DFT results

a free-standing (0001) film of 8 cation layers cut from α (corundum, R-3c) Al2O3, indexed on a 4.8 × 4.8 × 13.0 Å cell, with 1 H2O taken up on each face per 20 Å² cell by one-shot HSE06 on r²SCAN+rVV10 orbitals and geometries (remark: not checked against measurements) -> energy relative to the bulk α (corundum, R-3c) phase and free H2O at 0 K 77.6 meV per cation